Computed values

transition-state theory on rev-vdW-DF2//r2SCAN+rVV10 run on Si(110):H (1 H per top Si), etch step (*Si)(*SiH)SiCl2 + HCl(g) → (*Si)SiCl3 + *SiH2 (HCl breaking the Si-Si chain bond; once the site has reacted with 1 HCl), lateral cell size: 1.25 nm² (remark: r2SCAN+rVV10 missed its lab check on barriers) finished: log10 of the forward rate per vacant site (s⁻¹) from the gas at a reactant partial pressure of 1 Torr and 25 °C = -19.2, log10 of the forward rate per vacant site (s⁻¹) from the gas at a reactant partial pressure of 1 Torr and 250 °C = -9.9, log10 of the forward rate per vacant site (s⁻¹) from the gas at a reactant partial pressure of 1 Torr and 600 °C = -4.7, decadic logarithm of the barrier-crossing rate constant in s⁻¹ from the adsorbed state at 25 °C = -13.2, decadic logarithm of the barrier-crossing rate constant in s⁻¹ from the adsorbed state at 250 °C = -2.7
transition-state theory on ωB97M-V//r2SCAN+rVV10 with a CCSD(T) cluster correction run on Si0.5Ge0.5(100)-(2×1) with one H per dimer atom, etch step (*Ge)(*GeH)(*Si)SiH + HCl(g) → (*Ge)(*GeH)(*Si)SiCl + H2(g) (HCl replacing H), site with one Si atom initially bonded to one H (1.49 Å), one Si (2.36 Å) and two Ge (2.40, 2.45 Å), 1.22 nm² surface cell (remark: r2SCAN+rVV10 missed its lab check on barriers; one random arrangement of the alloy) finished: base-10 logarithm of the forward rate per unoccupied site in s⁻¹, from the gas at 1 Torr, 25 °C = -18.5, base-10 logarithm of the forward rate per unoccupied site in s⁻¹, from the gas at 1 Torr, 250 °C = -9.1, base-10 logarithm of the forward rate per unoccupied site in s⁻¹, from the gas at 1 Torr, 600 °C = -3.9, common logarithm of the elementary-step rate constant in s⁻¹ at 25 °C, referenced to the adsorbed state = -12.0, common logarithm of the elementary-step rate constant in s⁻¹ at 250 °C, referenced to the adsorbed state = -1.5
transition-state theory on RPBE//r2SCAN+rVV10 run on α-quartz SiO2(0001) with 9.7 Q2 silanols (OH groups) per nm², etch step (*O)2SiF2 + H2O(g) → (*O)SiF2(OH) + *OH (H2O breaking the Si-O back bond), in-plane supercell area: 1.44 nm2 (remark: r2SCAN+rVV10 missed its lab check on barriers) finished: base-10 logarithm of the forward rate per unoccupied site in s⁻¹, from the gas at 1 Torr, 250 °C = -11.0, base-10 logarithm of the forward rate per unoccupied site in s⁻¹, from the gas at 1 Torr, 600 °C = -5.8, common logarithm of the elementary-step rate constant in s⁻¹ at 25 °C, referenced to the adsorbed state = -15.5, common logarithm of the elementary-step rate constant in s⁻¹ at 250 °C, referenced to the adsorbed state = -4.0, common logarithm of the elementary-step rate constant in s⁻¹ at 600 °C, referenced to the adsorbed state = 2.2
transition-state theory on rev-vdW-DF2//r2SCAN+rVV10 run on clean (0001) surface of titanium, etch step CHF3(g) → CHF (on 3 Ti) + 2 F (each on 3 Ti) (CHF3 breaking its C-F bond), in-plane supercell area: 1.19 nm2 (remark: not checked against measurements; its electronic state is in doubt; r2SCAN+rVV10's magnetism here may be an artefact) finished: base-10 logarithm of the forward rate per unoccupied site in s⁻¹, from the gas at 1 Torr, 25 °C = 0.3, base-10 logarithm of the forward rate per unoccupied site in s⁻¹, from the gas at 1 Torr, 250 °C = 1.4, base-10 logarithm of the forward rate per unoccupied site in s⁻¹, from the gas at 1 Torr, 600 °C = 2.2, common logarithm of the elementary-step rate constant in s⁻¹ at 25 °C, referenced to the adsorbed state = 8.0, common logarithm of the elementary-step rate constant in s⁻¹ at 250 °C, referenced to the adsorbed state = 9.9
transition-state theory on rev-vdW-DF2//r2SCAN+rVV10 run on Ge(110):H, reaction AsH3(g) + H* → AsH2* + H2(g) (exchange with a surface group; the two bonds swap partners) at a surface Ge atom, 1.36 nm² simulation cell (remark: not checked against measurements) finished: log10 of the rate in s⁻¹ per unoccupied site for gas-phase reactant at 1 Torr crossing the barrier at 300 °C = -10.6, log10 of the rate in s⁻¹ per unoccupied site for gas-phase reactant at 1 Torr crossing the barrier at 400 °C = -8.6, log10 of the rate in s⁻¹ per unoccupied site for gas-phase reactant at 1 Torr crossing the barrier at 500 °C = -7.0
transition-state theory on HSE06-D3(BJ)//r2SCAN+rVV10 run on β-Si3N4(0001) surface with 6.0 NH2 groups and 6.0 NH groups per nm², etch step (*N)2(*NH)SiF + NH3(g) → (*N)2SiF(NH2)···*NH2 (NH3 adding across the Si-N back bond (to *NH)), lateral cell size: 1.50 nm² (remark: r2SCAN+rVV10 missed its lab check on barriers; a higher saddle may lie on the way) finished: log10 of the forward rate per vacant site (s⁻¹) from the gas at a reactant partial pressure of 1 Torr and 25 °C = -30.6, log10 of the forward rate per vacant site (s⁻¹) from the gas at a reactant partial pressure of 1 Torr and 250 °C = -16.6, log10 of the forward rate per vacant site (s⁻¹) from the gas at a reactant partial pressure of 1 Torr and 600 °C = -9.0, decadic logarithm of the barrier-crossing rate constant in s⁻¹ from the adsorbed state at 25 °C = -26.4, decadic logarithm of the barrier-crossing rate constant in s⁻¹ from the adsorbed state at 250 °C = -10.6, decadic logarithm of the barrier-crossing rate constant in s⁻¹ from the adsorbed state at 600 °C = -2.1
transition-state theory on HSE06-D3(BJ)//r2SCAN+rVV10 run on amorphous InGaZnO4 with an areal OH density of 6.9 groups/nm², reaction O-SiH2(NEt2)* + H2O → O-SiH2(OH)* + HNEt2 (co-reactant's ligand exchange; following O-H* + SiH2(NEt2)2 → O-SiH2(NEt2)* + HNEt2; the grafted Si is bonded to one O of the surface), 1.16 nm² simulation cell (remark: r2SCAN+rVV10 missed its lab check on barriers; a lower path may exist; one patch of a glass that a learned potential made) finished: log10 of the rate in s⁻¹ per unoccupied site for gas-phase reactant at 1 Torr crossing the barrier at 100 °C = -1.4, log10 of the rate in s⁻¹ per unoccupied site for gas-phase reactant at 1 Torr crossing the barrier at 200 °C = -0.9, log10 of the rate in s⁻¹ per unoccupied site for gas-phase reactant at 1 Torr crossing the barrier at 300 °C = -0.6, log10 of the rate in s⁻¹ per unoccupied site for gas-phase reactant at 1 Torr crossing the barrier at 400 °C = -0.4, log k (base 10, s⁻¹) referenced to the adsorbed state, T = 100 °C = -0.6, log k (base 10, s⁻¹) referenced to the adsorbed state, T = 200 °C = 2.0
transition-state theory on rev-vdW-DF2//r2SCAN+rVV10 run on fluorinated (0001)-oriented alpha-phase Al2O3, fluorine areal density 15.3×10¹⁴ cm⁻², ligand transfer F* + HBr → Br* + HF, which hands Br to a top Al atom (originally bonded to 3 O and 3 F), in-plane supercell area: 1.37 nm2 (remark: r2SCAN+rVV10 missed its lab check on barriers; a lower path may exist) finished: base-10 logarithm of the forward rate per unoccupied site in s⁻¹, from the gas at 1 Torr, 150 °C = -37.5, base-10 logarithm of the forward rate per unoccupied site in s⁻¹, from the gas at 1 Torr, 250 °C = -29.7, base-10 logarithm of the forward rate per unoccupied site in s⁻¹, from the gas at 1 Torr, 350 °C = -24.5, common logarithm of the elementary-step rate constant in s⁻¹ at 150 °C, referenced to the adsorbed state = -29.8
transition-state theory on RPBE//r2SCAN+rVV10 run on amorphous HfO2 with 6.7 F per nm², etch step *HfF5 + HCl(g) → *HfF5-Cl + H (on 1 O) (HCl splitting its H-Cl bond), at a site where one Hf atom starts bonded to F at 1.89, F at 2.06, F at 2.09, F at 2.15, F at 2.16, O at 1.96 Å, 1.19 nm² cell (remark: not checked against measurements; one patch of a glass that a learned potential made; one site of one small amorphous model; the surface is metastable, as it has a lower form) finished: base-10 logarithm of the forward rate per unoccupied site in s⁻¹, from the gas at 1 Torr, 25 °C = -5.4, base-10 logarithm of the forward rate per unoccupied site in s⁻¹, from the gas at 1 Torr, 250 °C = -2.2, base-10 logarithm of the forward rate per unoccupied site in s⁻¹, from the gas at 1 Torr, 600 °C = -0.3